Computed values

DFT (r2SCAN) gives Ge (Fd-3m) with Sb on 0.463% of the Ge sites (2.0×10²⁰ cm⁻³) (periodic array of neutral dopants, at the undoped r2SCAN lattice, no spin-orbit coupling, conduction band edge taken at L) (remark: not checked against measurements) an energy of the Γ valley above the CBM (undoped) of -0.062 eV, a change with doping in the energy of the zone-centre valley relative to the conduction band edge of 0.007 eV, an undoped-host conduction valley offset from the CBM at 0.81 along Γ→X of 0.346 eV and a change with doping in the height above the conduction band edge of the valley lying 0.81 of the way from Γ to X of -0.007 eV.
PBE0-D3(BJ) on r2SCAN+rVV10 geometries gives the reaction Si-C + H2O → Si-OH + H-C of one molecule with one Si-C bond in amorphous SiOCN with 11% H (modelled as Si40O40N18C10H14) (at one 1.88 Å bond picked as typical, with the attacked Si bonded to 2 O, 1 N and 1 C, and the leaving C to 2 H and 2 Si at angles of 106°, 106° and 129° to the bond) (remark: the same calculation in r2SCAN+rVV10 missed its lab check on reaction energies; the glass is a bond-switching model) a reaction energy ΔE referenced to the isolated molecule and the bare glass, negative if favorable of 0.10 eV.
rev-vdW-DF2 gives atomic Cl adlayer on Ir(111) (slab area 1.03 × 10⁻¹⁴ cm² per cell) a φ (coverage 1.0 nm⁻²) of 5.55 eV, a mean Bader charge per adsorbate at 1.0 per nm² of -0.32 e, a φ (coverage 1.9 nm⁻²) of 5.38 eV, a mean Bader charge per adsorbate at 1.9 per nm² of -0.33 e, a φ (coverage 3.9 nm⁻²) of 5.14 eV and a mean Bader charge per adsorbate at 3.9 per nm² of -0.34 e.
transition-state theory on HSE06-D3(BJ)//r2SCAN+rVV10 gives the reaction O-H* + WF6 → O-WF5* + HF (first ligand exchange) on a-InGaZnO₄ surface, OH coverage 6.9 nm⁻² (slab model with a 1.16 nm² lateral cell) (remark: r2SCAN+rVV10 missed its lab check on barriers; a lower path may exist; one patch of a glass that a learned potential made; other bonds change too; the products lie above the transition state) a base-10 logarithm of the rate constant (s⁻¹) at 100 °C, with the adsorbed state as the initial state of 9.1, a base-10 logarithm of the rate constant (s⁻¹) at 200 °C, with the adsorbed state as the initial state of 10.0, a base-10 logarithm of the rate constant (s⁻¹) at 300 °C, with the adsorbed state as the initial state of 10.5 and a base-10 logarithm of the rate constant (s⁻¹) at 400 °C, with the adsorbed state as the initial state of 10.9.
DFT (PBEsol) gives wurtzite AlN alloyed with Er at 8.33% of the cation sites (relaxed lattice parameters and positions (zero stress), one Al₄₄Er₄N₄₈ SQS, no configurational averaging) a static dielectric tensor component ε_11 = ε_22 at constant strain (3 ∥ c) of 8.83 and a c-axis static dielectric constant, strain-clamped of 10.78.
transition-state theory on r2SCAN+rVV10 predicts that the reaction O-[C3H9Si]* + Mo(MeCp)(CO)2(NO) → O-Mo(CO)2(NO)* + [C3H9Si]MeCp (Mo(MeCp)(CO)2(NO) = dicarbonyl(methylcyclopentadienyl)(nitrosyl)molybdenum) at a full inhibitor layer of (dimethylamino)trimethylsilane (bound by SiMe3(NMe2) + H* → SiC3H9* + C2H7N; 2.7 per nm²), less one molecule per cell, on amorphous Al₂O₃ with 7.2×10¹⁴ OH/cm² (cell footprint 1.11 nm², gas pressure set to 10 Pa) (remark: not checked against measurements; one patch of a glass that a learned potential made; the slab has a lower form; with estimated vibrations) has a base-10 logarithm of the per-site net rate in s⁻¹ at 150 °C, assuming no competing reactions of -32.0, a base-10 logarithm of the per-site net rate in s⁻¹ at 250 °C, assuming no competing reactions of -26.4 and a base-10 logarithm of the per-site net rate in s⁻¹ at 350 °C, assuming no competing reactions of -22.5.
PBEsol + a wind-force scattering model predicts that the jump of one solute Sb atom into a neighboring Al vacancy in Al (Fm-3m) (2.83 Å jump with fractional vector 0, 0.5, 0.5) (remark: the same calculation in r2SCAN missed its lab check) has an electron-wind coefficient K = Z*_wind ρ for current along the jump (negative for a push along the electron flow) of -306 μΩ·cm.
r2SCAN + T-matrix and Boltzmann transport predicts that P on O's site in rutile SnO2 (P42/mnm) (charge +5, P relaxed off the site, like an interstitial beside a vacancy, no free-carrier scattering, 1e20 defects/cm³) (remark: this method missed its lab check on dopants that give free carriers; the defect's scattering is probably a little low; its structure depends on the supercell's size) has a lattice thermal conductivity perpendicular to the c axis at 300 K of 15.8 W/mK and a phonon thermal conductivity parallel to the c-axis at T = 300 K of 23.6 W/mK.
rev-vdW-DF2 predicts that the band of the bend of OH bonded to two Zr (the lower in wavenumber of 2 such; one mode per cell) at the reacting site before the step O-H* + MoO2Cl2 → O-MoO2Cl* + HCl on hydroxylated (-111) surface of monoclinic ZrO₂ with 4.5 bridging OH groups per nm² (computational cell 1.3 nm² in area) (remark: such values missed their lab check in r2SCAN+rVV10) has a wave number (harmonic) of 700 cm-1.
HSE06 on r2SCAN geometries gives SiGe:B (F-43m, N_B = 8.7×10²⁰ cm⁻³, 3.7% of Ge sites) (long-range-ordered alloy, regularly spaced neutral dopants, constrained to the pristine r2SCAN cell, no SO coupling) (remark: not checked against measurements) an impurity scattering potential for holes (rms matrix element times cell volume) at q = 0.65 Å⁻¹ and 0.43 eV from the valence band edge of 11 eV Å³.
hybrid DFT (HSE06) predicts that the Sn-vacancy pair (Sn_Si–Vac_O) in low quartz (SiO₂) (charge +1, spin 1/2, about C1 symmetry, nucleus: O with 2 Si at 1.62 to 1.63 Å, 3.35 Å from the atom with the most spin) (remark: this charge is never the stable one) has a ¹⁷O isotropic hyperfine coupling constant of -6.23 MHz, an anisotropic part b of the ¹⁷O hyperfine interaction (A∥ = a_iso + 2b) of -1.35 MHz, a ¹⁷O NQCC of -5.27 MHz, an asymmetry of the EFG tensor of 0.37, a Voronoi spin population of the atom of 0.015 electrons and a net s-electron spin within the atom's projector augmented-wave sphere of 0.001 electrons.
r2SCAN+rVV10 predicts that HfBr₄ on an amorphous HfO₂ film surface with [OH] = 6.7 nm⁻² (0.84 intact molecules per nm²) (remark: one small patch, and a learned potential made the glass) has a Bader charge on the adsorbate (net, positive for electron loss) of -0.10 e and a vacuum energy level shift on adsorption of 1.47 eV.
ωB97M-V/SMD//B3LYP-D4 predicts that F⁻-induced Si–O bond scission in the SiO₂ model cluster Si(OH)₃-OSiH₃ in water (1 M etchant, 4 more waters treated explicitly, associative channel) (remark: this method missed its lab check) has a G(reactant complex) − G(separated reactants) at 25 °C of 7.6 kJ/mol, a Gibbs free energy of the first transition state (Si-F bond formation) relative to the separated reactants at 25 °C of 34.3 kJ/mol, a Gibbs free energy of the intermediate (adduct) relative to the separated reactants at 25 °C of 19.4 kJ/mol, a Gibbs energy at 25 °C of the second transition state, where the silicon–oxygen bond breaks, referenced to infinitely separated reactants of 55.7 kJ/mol and a free energy of the product complex with respect to the isolated reactants at 25 °C of 25.2 kJ/mol.
B3LYP-D4/C-PCM gives the first transition state in the aqueous cleavage of the Ge-O bond of Ge(OH)3-OSiH3 (a cluster model of SiGe's oxide) by NH3 (3 further explicit waters, etchant at 1 mol/L, associative path; at this point: Ge-N forms) a d(Ge–O) for the bond to the leaving group of 1.812 angstrom, an absolute value of the imaginary frequency of 125 cm-1, a r(Ge–N, forming) of 2.830 angstrom and an entering group–reaction centre–leaving group angle of 174 °.
transition-state theory with Eckart tunneling on r2SCAN-D4//ωB97X-D3(BJ) predicts that the gas-phase silylation Rh(cod)Cp + SiH4 → Rh(SiH3)(cod) + CpH (cod: 1,5-cyclooctadiene) (remark: not checked against measurements; one step's saddle wasn't found in DFT) has a decadic logarithm of the reaction rate constant in cm³ per molecule per second at 100 °C in the high-pressure limit of -30.7, a decadic logarithm of the reaction rate constant in cm³ per molecule per second at 200 °C in the high-pressure limit of -26.3, a decadic logarithm of the reaction rate constant in cm³ per molecule per second at 300 °C in the high-pressure limit of -23.9 and a decadic logarithm of the reaction rate constant in cm³ per molecule per second at 400 °C in the high-pressure limit of -22.2.
r2SCAN+rVV10 predicts that polar orthorhombic (Pca21) Hf0.25Zr0.75O2 (stress-free, one quasi-random Zr24Hf8O64 cell, uniform polarization reversal with oxygen crossing the cation planes, through Pbcm) (remark: not checked against measurements) has a switching barrier E_b of 138.6 meV per formula unit and a spontaneous polarization P_s (half the switched charge along c) of 66.9 μC/cm².
HSE06//r2SCAN+rVV10 predicts that partially Cl-substituted Si(100)-(2×1) with one OH and one H per dimer and all OH on the same side of the row, 3.4 OH nm⁻² exchanged for Cl (periodic surface cell, 1.18 nm² in area) (remark: r2SCAN+rVV10 missed its lab check on level shifts) has a shift of the vacuum level from the unmodified surface, relative to the potential deep in the slab of 0.97 eV.
PBE0-D3(BJ)//ωB97X-D3(BJ) predicts that the gas-phase dissociative ionization e⁻ + MgH(iPr) → Mg(iPr) + H⁺ + 2 e⁻ (remark: not checked against measurements) has a thermodynamic threshold energy at 0 K of 16.31 eV.
PBE0-D3(BJ)//ωB97X-D3(BJ) gives the gas-phase dissociative electron attachment e⁻ + Ir(Me-amd)(C2H4) → Ir(C2H4)⁻ + Me-amd (Me-amd: N,N'-dimethylacetamidinato) (remark: not checked against measurements; a ground state's spin is unsure) a thermodynamic threshold energy at 0 K of 2.95 eV.
r2SCAN-D4//ωB97X-D3(BJ) predicts that the gas-phase dissociation GeH(vinyl) → Ge(vinyl) + H (remark: not checked against measurements) has a bond strength (BDE, 0 K) of 2.85 eV.
DFT (LDA) gives RP-phase Ca₂ZrO₄ (stress-free, space group Pbca, the ideal Ruddlesden-Popper cell's axes a ≤ b) (remark: not checked against measurements) an average cation–anion–cation bond angle between linked octahedra of 145.8 ° and a maximum deviation of the cell angles from 90° of 1.6 °.
r2SCAN on r2SCAN+rVV10 geometries predicts that a C atom (bonded to 3 H and N; one of 3 alike) of intact adsorbed NMe3 on adsorbate-free Cu(111) (surface coverage 1.14 nm⁻²) has a Bader charge on C in the ground state of 0.29 e, a Bader atomic charge q(C) in the core-hole final state, hole charge counted of -0.80 e and a number of electrons gained by the adsorbate on core-hole formation from Bader analysis, which overestimates the charge transfer of 0.35.
transition-state theory on CCSD(T)//PBE0-D3(BJ) predicts that the gas-phase reaction GaBr3 + HF → GaFBr2 + HBr (remark: not checked against measurements; the saddle lies below the separated products; the barrier from the reactants' complex may be much higher) has a decadic logarithm of the rate per molecule (s⁻¹) at T = 200 °C with 100 Pa of the co-reactant of 0.1, a decadic logarithm of the rate per molecule (s⁻¹) at T = 300 °C with 100 Pa of the co-reactant of 0.6 and a decadic logarithm of the rate per molecule (s⁻¹) at T = 400 °C with 100 Pa of the co-reactant of 1.0.
DFT (r2SCAN) predicts that Ru_i in amorphous LaAlO₃ (charge state 0, averaged over the lowest-energy site in each cell) (remark: not checked against measurements; a learned potential made the glass) has a dissolution energy relative to bulk Ru of 3.48 eV and a dissolution energy with respect to a free Ru atom of -2.79 eV.
r2SCAN+rVV10 gives anatase-type TiO₂ with C occupying 1 of the Ti sites in 8 formula units (stress-free, space group P1, the ideal anatase cell's axes a ≤ b) (remark: not checked against measurements; includes local shifts around the defects) a mean Ti polar displacement ⟨u_a⟩ of 0.014 angstrom, a b component of the average Ti polar displacement of 0.014 angstrom and a c component of the average Ti polar displacement of 0.024 angstrom.
DFT (PBEsol) predicts that Mg-Ti codoped zincblende AlN with 4.17% and 4.17% of the cations replaced, respectively (relaxed lattice parameters and positions (zero stress), one Al₄₄Mg₂Ti₂N₄₈ SQS, no configurational averaging) (remark: not checked against measurements) has a unit-cell edge length a of 4.398 angstrom.
CCSD(T)//ωB97X-D3(BJ) gives the gas-phase ion-pair dissociation e⁻ + CrOF → CrO⁺ + F⁻ + e⁻ (remark: not checked against measurements; some of this molecule's thresholds have a large triples correction; spin-contaminated) a thermodynamic threshold energy at 0 K of 10.60 eV.
DFT (r2SCAN) gives interstitial C in beta-Si3N4 (P63/m) (charge +2) (remark: such values missed their lab check; the frozen core may make Si's shifts 10 to 20% too large) a Si 2p ΔBE (initial state, defective minus perfect crystal, 2-atom average at 2.0 Å from the defect center) of 1.59 eV, a Si 2p ΔBE (initial state, defective minus perfect crystal, 2-atom average at 2.4 Å from the defect center) of 1.86 eV, a Si 2p ΔBE (initial state, defective minus perfect crystal, 2-atom average at 2.8 Å from the defect center) of 1.42 eV and a Si 2p XPS binding energy shift from the pristine host (initial-state approximation, one atom 3.1 Å away from the defect center) of 0.85 eV.
PBE0-D3(BJ)//ωB97X-D3(BJ) predicts that gaseous HfCpCl2⁻ (singlet, anion of: dichloro(cyclopentadienyl)hafnium) (remark: a ground state's spin is unsure) has a ΔE_elec(triplet − singlet) of 0.01 eV.
DFT (r2SCAN) gives a Ti vacancy defect in Ti₅Si₃ (P6₃/mcm) (remark: not checked against measurements; uses lower magnetic states in which it wasn't relaxed) a saddle-point volume minus initial-state volume for a jump along c of 0.9 Å3, an attempt frequency ν* along the c axis (Vineyard) of 32 THz and a modulus of the saddle-point imaginary phonon frequency for c-axis migration of 4.9 THz.
r2SCAN+rVV10 gives HfCl4 adsorbed on a full inhibitor layer of C6H6 (bound by C6H6 → C6H5* + ½ H2; 2.7 per nm²) on clean tungsten (110) surface (1.48 nm² of surface per supercell) (remark: not checked against measurements) a molecular E_ads, negative for exothermic adsorption of -0.67 eV.
scalar-relativistic CCSD(T) predicts that a two-atom system of uncharged Al and Tc in free space (unrestricted formalism, lowest electronic state obtained) (remark: less sure, as one determinant describes the pair poorly; unlike r2SCAN's) has an excess of α over β electrons at an interatomic distance of 1.5 Å of 2.